Simulation summary

compound; space group; theory; states at the Fermi level per eV per atom of its element (Y 4d); states at the Fermi level per eV per atom of its element (Hf 5d); states at the Fermi level per eV per atom of its element (Ir 5d)
YHf2Ir2; I4/mmm; r²SCAN; 1.04; 0.80; 0.21